Calculated properties

vdW-DF-C09 run on orthorhombic Al₃Bi₂Ga₃P₄ (Pmm2) (remark: doubtful: it includes the strain energy of another functional's geometry) finished: enthalpy of formation = -0.23 eV/atom
HSE run on tetragonal InMn (P4/mmm) finished: density of states within about 0.2 eV of the Fermi energy = 0.304 states/eV per atom, near-E_F spin polarization = -2.16 %, largest local magnetic moment (spin contribution) = 4.476 μ_B
DFT-LDA run on cubic PPtRu (F-43m) finished: enthalpy of formation = -0.51 eV/atom
HSE run on tetragonal PtRh₂YZr₂ (I4/mmm) finished: density of states within about 0.4 eV of the Fermi energy = 0.525 states/eV per atom
HSE run on Zn3Mg2STe4 (R3m) (remark: without LO-TO splitting) finished: ω_max(Γ) = 369 cm^-1
PET-OMAD-S (machine-learned potential) run on HfCuIn (Immm) finished: mean atomic volume = 17.8 A^3/atom
AM05 run on Y3CuSnS7 (P63), +3% biaxial strain in the (0001) plane finished: theoretical electronic band gap = 1.82 eV
PET-OMat-S (machine-learned potential) run on Ge5C3 (Cm), +1% biaxial strain in the (001) plane finished: strain energy = 1.818 meV atom⁻¹, direction-averaged in-plane stress σ_ip (positive for tension) = 1.995 GPa
r²SCAN run on orthorhombic MoNbTa (Imma), on the lattice of ZrNbMo finished: theoretical electronic band gap = 0.00 eV
r2SCAN50 run on rhombohedral Al₄AsP₂Sb (R3m), +3% biaxial strain in the (0001) plane finished: theoretical direct gap E_g,dir = 3.473 eV
r²SCAN run on orthorhombic La₂P (Pnnm) finished: density of states within about 0.2 eV of the Fermi energy = 1.235 states/eV per atom, G_H = 16.11 GPa, Young's modulus E in the Hill approximation = 41.54 GPa, Hill-averaged Poisson ratio = 0.289, aggregate compressional wave velocity V_P = 3.267 km/s, polycrystalline transverse sound velocity = 1.779 km/s
GGA-PBEsol run on trigonal Hg₃SeTe₂ (P3m1) finished: theoretical electronic band gap = 0.00 eV
WC run on rhombohedral B₂Se₆SnTi (R-3) finished: theoretical direct gap E_g,dir = 0.282 eV
GGA-PBEsol run on Mn5Pd (P4/mmm) (remark: doubtful) finished: mean atomic volume = 11.5 A^3/atom
HSE run on monoclinic BaCa₃CdTe₅ (Cm), on the lattice of BaSrCa3Te5 finished: theoretical electronic band gap = 2.16 eV
MACE-MPA-0 (machine-learned potential) run on tetragonal AlNbPd₂ (P4/mmm), at 2 GPa finished: mean atomic volume = 15.0 A^3/atom